r2SCAN meta-GGA gives ZrGa2O3 (#14) a density ρ of 5.48 g/cm^3, an energy above the lowest-energy combination of other phases of 82 meV/atom, an E_coh of 5.69 eV atom⁻¹ and a density of states at the Fermi level of 0.04 per eV per atom.
r2SCAN meta-GGA predicts that Pd14Co2S7 (#215) has a density ρ of 8.52 g/cm^3, an energy above the lowest-energy combination of other phases of 25 meV/atom, an E_coh of 4.10 eV atom⁻¹ and a density of states at the Fermi level of 0.32 per eV per atom.
r2SCAN meta-GGA gives GdS2 (#14) a density ρ of 5.91 g/cm^3, an energy above the lowest-energy combination of other phases of 5 meV/atom and an E_coh of 5.29 eV atom⁻¹. In experiments on GdS2 (phase not stated), the density is 5.98 g/cm³ (x-ray).
DFT (PBEsol) gives In5Cu2Ni2Co6Ti5 (#119) a density ρ of 8.52 g/cm^3, an energy above the lowest-energy combination of other phases of 20 meV/atom and a density of states at the Fermi level of 0.60 per eV per atom.
r2SCAN meta-GGA gives MoTi3N5 (#51) a density ρ of 5.57 g/cm^3, an E_coh of 6.29 eV atom⁻¹ and a density of states at the Fermi level of 0.23 per eV per atom.
r2SCAN meta-GGA predicts that CoSrP (#109) has a density ρ of 4.76 g/cm^3, an energy above the lowest-energy combination of other phases of 197 meV/atom, an E_coh of 3.98 eV atom⁻¹ and a density of states at the Fermi level of 0.06 per eV per atom.
r2SCAN meta-GGA predicts that Al3FeC3 (#160) has a density ρ of 3.61 g/cm^3, an energy above the lowest-energy combination of other phases of 251 meV/atom and an E_coh of 5.40 eV atom⁻¹.
r2SCAN meta-GGA gives HfIn2O5 (#14) a density ρ of 8.16 g/cm^3, an energy above the lowest-energy combination of other phases of 88 meV/atom and an E_coh of 5.67 eV atom⁻¹.
r2SCAN+rVV10 predicts that AlAsO4 (#65) has a density ρ of 5.16 g/cm^3, an energy above the lowest-energy combination of other phases of -100 meV/atom and an E_coh of 5.27 eV atom⁻¹. Experiment gives AlAsO4 (trigonal, P3121) a density of 3.25 g/cm³ (298 K).
r2SCAN meta-GGA gives NdInSiO5 (P21/c) (no spin) a density ρ of 6.01 g/cm^3.
r2SCAN meta-GGA predicts that BaO (P6222) has a density ρ of 5.61 g/cm^3, an energy above the lowest-energy combination of other phases of 106 meV/atom and an E_coh of 5.09 eV atom⁻¹. As measured, BaO (Fm-3m) has a cohesive energy of 5.15 eV per atom (from formation heats). As measured, BaO (rock salt, Fm-3m) has a density of 5.992 g/cm³ (298 K, X-ray density).
r2SCAN meta-GGA predicts that B5O3N3 (Pmmn) has a density ρ of 2.28 g/cm^3, an energy above the lowest-energy combination of other phases of 34 meV/atom and an E_coh of 6.77 eV atom⁻¹.